Computed values

| Crystal | Case | Functional | Remark | Result |
|---|---|---|---|---|
| polar Pca2₁ phase of ZrO2 with 6.25 cat.% V and N on 3.12% of anion sites | stress-free, one quasi-random Zr30V2O62N2 cell, single domain, axis 1 the long one and 3 along the polarization as counted from fluorite | HSE06 hybrid DFT | not checked against measurements | piezoelectric constant d31 -8.4 pm/V; piezoelectric constant d32 -2.2 pm/V; piezoelectric constant d15 -8.4 pm/V; piezoelectric constant d24 7.9 pm/V |
| Zn0.67Mg0.33O (wurtzite), Sc content 12.5% of cation sites, compensating cation vacancies 6.25% of cation sites | stress-free, one quasi-random Zn23Mg16Sc6O48 cell, single domain | DFT-LDA | the same calculation in r2SCAN+rVV10 missed its lab check; uncertain, as one strain is very soft | piezoelectric constant d31 -111.3 pm/V; piezoelectric constant d15 -7.2 pm/V |
| wurtzite Zn0.67Mg0.33O with Sc on 8.33% of the cation sites and compensating vacancies on 4.17% of the cation sites | stress-free, one quasi-random Zn26Mg16Sc4O48 cell, single domain | r2SCAN+rVV10 | this method missed its lab check; uncertain, as one strain is very soft | piezoelectric constant d31 -37.6 pm/V; piezoelectric constant d15 -7.4 pm/V |
| polar Pca2₁ ZrO2 with cation-site fractions of 6.25% Y and 6.25% V | stress-free, one quasi-random Zr28Y2V2O64 cell, single domain, axis 1 the long one and 3 along the polarization as counted from fluorite | DFT-LDA | not checked against measurements; uncertain, as one strain is very soft | piezoelectric constant d31 -1.3 pm/V; piezoelectric constant d32 -4.5 pm/V; piezoelectric constant d15 4.6 pm/V; piezoelectric constant d24 12.9 pm/V |